1. Ga2AlAs3 in I-4m2, tetragonal: PET-MAD-S 1.6 (machine-learned potential) bulk modulus B 66 GPa
2. ZrTi2N3 in Immm: PET-OMAD-S (machine-learned potential) bulk modulus B 258 GPa
3. NiFe3B2 in Fmm2, orthorhombic: MACE-MPA-0 (machine-learned potential) bulk modulus B 224 GPa
4. Co2ZnCd2MgO6 in Cm, monoclinic: PET-OMat-S (machine-learned potential) bulk modulus B 110 GPa
5. Ga2AlIn3Cu6O12 in P-31m, trigonal: MACE-MPA-0 (machine-learned potential) bulk modulus B 129 GPa
6. Pt8SiGe3 in I4/mmm, tetragonal: PET-OMat-S (machine-learned potential) bulk modulus B 180 GPa
7. ScInN2 in Pmmn: PBEsol bulk modulus B 194 GPa
8. BiNbLi2O6 in R3, rhombohedral: r2SCAN+rVV10 bulk modulus B 79 GPa
9. NaAg3Li4S4 in P-43m: PET-OMAD-S (machine-learned potential) bulk modulus B 51 GPa
10. Zn6Eu3As5P in P31m, trigonal: MACE-MPA-0 (machine-learned potential) bulk modulus B 61 GPa
11. ZnSiO3 in C2/m: PBEsol bulk modulus B 180 GPa [experimental value: ZnSiO3 (ilmenite): bulk modulus = 216 GPa (K' assumed 4, static compression XRD)]
12. Mg3CaSe4 in Pm-3m, cubic: SevenNet-0 (machine-learned potential) bulk modulus B 65 GPa
13. L12 AuAg3 in Pm-3m, cubic: PBE bulk modulus B 103 GPa
14. Nb3TaN4 in Imm2, orthorhombic: SevenNet-0 (machine-learned potential) bulk modulus B 305 GPa
15. AlSc2YN4 in P1, triclinic: MACE-MPA-0 (machine-learned potential) bulk modulus B 147 GPa
16. Zn5CdS3O3 in P3m1, trigonal: LDA bulk modulus B 104 GPa
17. MoWN2 in P3m1, trigonal: PET-MAD-S 1.6 (machine-learned potential) bulk modulus B 240 GPa
18. Al2Ga5InSe8 in P3m1, trigonal: SevenNet-l3i5+D3(BJ) (machine-learned potential) bulk modulus B 31 GPa
19. AlInPAs in Pmn21, orthorhombic: PBEsol bulk modulus B 69 GPa
20. In2SeS in P-3m1: SevenNet-0+D3(BJ) (machine-learned potential) bulk modulus B 36 GPa
21. Te in Pm-3m, cubic: WC bulk modulus B 60 GPa [experimental value: Te (P3121): bulk modulus = 23 GPa (298 K)]
22. InGaAl4As6 in C222: PET-OMat-S (machine-learned potential) bulk modulus B 62 GPa
23. GeSn4SiN8 in Pm, monoclinic: MACE-MPA-0 (machine-learned potential) bulk modulus B 139 GPa
24. Sn3SiS8 in C2/m, monoclinic: MACE-MPA-0+D3(BJ) (machine-learned potential) bulk modulus B 44 GPa